Simulation summary

r²SCAN run on CsKSn4Cl10 (I422) (remark: doubtful: the cell and its end members may not have kept one structure) finished: energy of mixing from KSn2Cl5 and CsSn2Cl5 in the I4/mcm structure = 2.117 meV/atom